Calculations on an isolated neutral Sc–Te atom pair (lowest electronic state found, relative to the separated-atom limit) with scalar-relativistic LDA (remark: not checked against measurements) yield an interaction energy ΔE_int at 2 Å of -1.964 eV and an interaction energy ΔE_int at 2.2 Å of -4.193 eV.

With LAK on r²SCAN geometries, we obtain for a Zn atom (bonded to 4 O and 1 H; to 4 O without the defect; 1.87 Å from the defect) at interstitial H (charge -1; as H on metal; nearest metals In at 1.8 Å, Zn at 1.9 Å, Zn at 1.9 Å, Zn at 2.3 Å and Ga at 3.2 Å) in amorphous indium gallium zinc oxide with an atomic ratio of In:Ga:Zn = 2:1:1 (remark: such values missed their lab check; a learned potential made the glass; usually not the lowest form at this charge) an electric quadrupole interaction constant C_Q(⁶⁷Zn) of 21.7 MHz.

Calculations on Si-site Co in 4H-carborundum (Si_h site, net magnetic moment 1 μB at q = 0 and 2 μB at q = -1, not the lowest-energy form but a metastable one at q = -1) with HSE06 (remark: such values missed their lab check) yield a 0 K emission peak width (FWHM) for capture of a CBM electron by the 0 charge state of 0.39 eV and an emission FWHM at 0 K for hole capture in charge state -1 of 0.36 eV.

With harmonic transition-state theory on rev-vdW-DF2, we obtain for the step WBr* + H* ⟶ HBr* + W* on the W(110) slab (remark: this method missed its lab check on barriers) a log10 kb (s⁻¹ per site, unit coverages) at 300 °C of 10.5.

Calculations on the Si-terminated fluorite CoSi2(111) / about 10 Å of melt-quenched TaN / Si-terminated fluorite CoSi2(111) junction (minimum energy among 3 small samples, stack listed from the bottom, parallel close-packed rows, electrodes aligned with each other) with r²SCAN (remark: this method missed its lab check; a learned potential made the glass) yield a rigid work of separation at the weakest rigid cut of 3.33 J/m2, a relaxed work of separation at the weakest rigid cut of 2.75 J/m2, a rigid work of separation (between the lower CoSi2 and the TaN) of 3.33 J/m² and a rigid work of separation (between the TaN and the upper CoSi2) of 4.33 J/m².

Calculations on the reaction Si-C + HF → Si-F + H-C of one molecule with one Si-C bond in hydrogen-free silicon oxycarbide glass with 9 atomic percent carbon (simulated as Si42C10O64) (attack at Si with 2 O and 2 C nearest neighbors, breaking a typical 1.89 Å bond to C, which has 4 Si neighbors and bond angles of 84°, 103° and 112° with that bond) with r²SCAN+rVV10 (remark: barely checked against measurements; the glass is a bond-switching model; probably about 0.2 eV too low, to judge by coupled cluster on molecules) yield a barrier height ΔE‡ relative to the infinitely separated molecule and glass of 2.10 eV and an ETS − E(lowest state of the molecule beside the bond) of 2.04 eV.

With r²SCAN+rVV10, we obtain for a regular Si-O bond near the interface of Si4O5N2 on Si(001) (0.7 Å into the Si from interface 1, total charge 0, reaction: Si-O + H2 → Si-H + H-O) (remark: one path at one site in one model; not checked against measurements) an initial-state energy relative to the isolated neutral site and gas-phase H2 of 0.39 eV, an energy of the transition state with respect to the neutral site plus free H2 of 1.62 eV and a final-state energy relative to the isolated neutral site and gas-phase H2 of 0.40 eV.

With r²SCAN+rVV10, we obtain for a surface Mg atom (bonded to 5 O, and to N of the adsorbate; 0.1 Å above the adsorbate-free surface's top heavy atom; one of 3 alike) beside intact adsorbed Zr(NEtMe)4 on bare, unpassivated (100) MgO (areal coverage of 0.71 per square nanometer) a length of the shortest magnesium–oxygen bond of 2.07 angstrom, a maximum Mg–O bond length of 2.20 angstrom and a Mg–N bond length to the adsorbate of 2.47 angstrom.

Calculations on Ni5Ga3 (#65) (r2SCAN cell and atomic positions, with b > a > c) with LAK yield a ballistic conductance per unit area across the (001) plane of 0.580 ×10¹⁵ S/m², a ballistic conductance per unit area across the (100) plane of 0.643 ×10¹⁵ S/m², a ballistic conductance per unit area across the (010) plane of 0.466 ×10¹⁵ S/m², a ballistic conductance per unit area across the (110) plane of 0.561 ×10¹⁵ S/m², a ballistic conductance per unit area across the (101) plane of 0.586 ×10¹⁵ S/m² and a ballistic conductance per unit area across the (011) plane of 0.570 ×10¹⁵ S/m².

With optB88-vdW//rev-vdW-DF2, we obtain for cyclo[C(CHCH3)CHCHCHCH]* + O* → cyclo[C(CHCH2)CHCHCHCH]* + OH* on Rh(211) (remark: the same calculation in rev-vdW-DF2 missed its lab check) an activation energy Ea (reference: reactants adsorbed separately) of 1.24 eV.

Calculations on ZrO2 (polar orthorhombic, Pca2_1) co-doped with La on 3.12% and Ga on 3.12% of cation sites, with charge-compensating vacancies on 1.56% of the O sublattice (zero pressure, single Zr30LaGaO63 SQS realization, lowest switching path found with all atoms free to move independently, 32 f.u.) with PBEsol (remark: not checked against measurements) yield a polarization switching barrier of 20.4 meV per formula unit.

With B2GP-PLYP-D3(BJ)//ωB97X-D3(BJ), we obtain for the gas-phase dissociative ionization e⁻ + AlH(NH2)2 → AlH(NH2) + NH2⁺ + 2 e⁻ (remark: not checked against measurements) a thermodynamic threshold (T = 0 K) of 15.65 eV.

With r²SCAN+rVV10, we obtain for cation-codoped polar orthorhombic ZrO2 containing Lu (12.5% of cation sites) and Ta (12.5% of cation sites) (zero external stress, random alloy modelled by one Zr24Lu4Ta4O64 SQS) an effective coordination number around Lu of 6.7, a mean bond length at Lu sites of 2.227 angstrom, an effective coordination number around Zr of 6.7, a mean bond length at Zr sites of 2.145 angstrom, an effective coordination number around Ta of 6.5 and a mean bond length at Ta sites of 2.040 angstrom.

With RPBE//r²SCAN+rVV10, we obtain for the reaction N-AlEt2* + NH3 → N-AlEt(NH2)* + C2H6 (co-reactant's ligand exchange; following N-H* + AlEt3 → N-AlEt2* + C2H6; the grafted Al is bonded to one N and two NH2 of the surface) on (0001) surface of β-Si3N4 covered by 6.0 NH2 and 6.0 NH per nm² (surface cell area 1.50 nm²) (remark: r2SCAN+rVV10 missed its lab check on barriers; a higher saddle may lie on the way; a lower path may exist) a ΔE‡ (from the adsorbed state) of 1.72 eV, an energy of the transition state above the separated reactants of 1.72 eV and a reverse barrier height with respect to the products in their adsorbed state of 2.74 eV.

With RPBE on rescaled r²SCAN geometries, we obtain for (100) cleavage of hafnium(III) nitride (#225) (separated between two adjacent mixed Hf–N layers, originally 2.26 Å apart) (remark: not checked against measurements) a relaxed W_sep (1×1 cell, total for the two surfaces) of 2.56 J/m2, an unrelaxed work of separation (both surfaces combined) of 3.04 J/m2 and a maximum traction under rigid separation (estimated at the r2SCAN peak-traction opening) of 27.9 GPa.

With transition-state theory on PBE0-D3(BJ), we obtain for the gas-phase reaction GeI4 + HF → GeFI3 + HI (remark: not checked against measurements; the barrier from the reactants' complex may be much higher) a log10 of the effective first-order rate constant in s⁻¹ for 100 Pa of coreactant at 200 °C of -9.8, a log10 of the effective first-order rate constant in s⁻¹ for 100 Pa of coreactant at 300 °C of -7.5 and a log10 of the effective first-order rate constant in s⁻¹ for 100 Pa of coreactant at 400 °C of -5.9.